DFT results

compound, space group, system, theory, remark, result
ordered W0.5Mo0.5Ge0.5Si1.5, "P4/mmm, tetragonal", "V(Si)⁰ (next to 1 Ge, 4 Mo, 4 Si and 1 W), 48 atoms per supercell", r2SCAN+SOC, -, density of states within about 0.4 eV of the Fermi level 0.247 states/eV per atom
Hf3S5Se, "Cm, monoclinic", -, DFT (LDA), doubtful: it includes the strain energy of another functional's geometry, formation energy -1.6 eV per atom